Calculated properties

| compound | case | functional | remark | result |
|---|---|---|---|---|
| bare C54-TiSi2(001) | surface Ti atom (bonded to 8 Si, and to N of the adsorbate; level with the adsorbate-free surface's top heavy atom; one of 2 alike) beside intact adsorbed benzotriazole, coverage 0.64 per nm² | r2SCAN ΔSCF on r2SCAN+rVV10 geometries | its lab check passed, but had no case like this; the thin slab distorts; the surface is metastable, as it has a lower form | core-level Ti 2p3/2 binding-energy shift (relative to the substrate's own line) 0.61 eV; initial-state part of the Ti 2p3/2 shift (relative to the substrate's own line) 0.93 eV; final-state (screening) part of the Ti 2p3/2 shift (relative to the substrate's own line) -0.32 eV |
| bare TiN(111), ending in Ti | surface Ti atom (bonded to 3 N; level with the surface's top heavy atom; one of 12 alike) | r2SCAN ΔSCF on r2SCAN+rVV10 geometries | its lab check passed, but had no case like this | core-level Ti 2p3/2 binding-energy shift (relative to the substrate's own line) -0.80 eV; initial-state part of the Ti 2p3/2 shift (relative to the substrate's own line) -0.75 eV; final-state (screening) part of the Ti 2p3/2 shift (relative to the substrate's own line) -0.05 eV |
| clean anatase TiO2(101) | surface Ti atom (bonded to 5 O, and to O of the adsorbate; 0.7 Å below the adsorbate-free surface's top heavy atom; one of 2 alike) beside reacted hexafluoroacetylacetone (enol) (split into C5HF6O2 (on Ti) and H (on O)), adsorption density 0.86 nm⁻² | PBEsol ΔSCF on r2SCAN+rVV10 geometries | its lab check passed, but had no case like this; other products may be lower; less sure, as electrons probably drifted into a level that the hole pulls down; less sure for a transition metal in a compound | core-level Ti 2p3/2 binding-energy shift (relative to the substrate's own line) -0.04 eV |
| bare α-Al2O3(0001) | Ti atom (bonded to 4 O, and to 3 O of the surface) of intact adsorbed Ti(OiPr)4, coverage 0.73 per nm² | PBEsol ΔSCF on r2SCAN+rVV10 geometries | not checked against measurements; less sure, as electrons probably drifted into a level that the hole pulls down; less sure for a transition metal in a compound | core-level Ti 2p3/2 binding-energy shift (relative to Ti bonded to 4 O in gaseous Ti(OiPr)4) 1.02 eV |